Computed values

[DD-r2SCANH with spin-orbit coupling] BaGa2Te4 in P422: bandgap difference (lowest direct − fundamental, DD-r2SCANH) = 0.00 eV
[DD-r2SCANH with spin-orbit coupling] MgHfGe3O9 in P-1: bandgap difference (lowest direct − fundamental, DD-r2SCANH) = 0.00 eV
[DD-r2SCANH with spin-orbit coupling] K2ZnZrSe3S in Cm: bandgap difference (lowest direct − fundamental, DD-r2SCANH) = 0.00 eV
[DD-r2SCANH with spin-orbit coupling] In4Se3 in Pnnm: bandgap difference (lowest direct − fundamental, DD-r2SCANH) = 0.02 eV
[DD-r2SCANH with spin-orbit coupling] BaSnF6 in R-3: bandgap difference (lowest direct − fundamental, DD-r2SCANH) = 0.02 eV
[DD-r2SCANH with spin-orbit coupling] GaO in Pbca: bandgap difference (lowest direct − fundamental, DD-r2SCANH) = 0.00 eV
[DD-r2SCANH with spin-orbit coupling] orthorhombic LaTaO4: bandgap difference (lowest direct − fundamental, DD-r2SCANH) = 0.07 eV
[DD-r2SCANH with spin-orbit coupling] ZnP6ON10 in C2/m: bandgap difference (lowest direct − fundamental, DD-r2SCANH) = 0.24 eV
[DD-r2SCANH with spin-orbit coupling] ordered GeTe0.4S1.6 in P-4: bandgap difference (lowest direct − fundamental, DD-r2SCANH) = 0.00 eV
[DD-r2SCANH with spin-orbit coupling] NiAs-type MgSe: bandgap difference (lowest direct − fundamental, DD-r2SCANH) = 0.10 eV
[DD-r2SCANH with spin-orbit coupling] LiMgAs in F-43m: bandgap difference (lowest direct − fundamental, DD-r2SCANH) = 0.69 eV
[DD-r2SCANH with spin-orbit coupling] scheelite-type SrMoO4 in I41/a: bandgap difference (lowest direct − fundamental, DD-r2SCANH) = 0.00 eV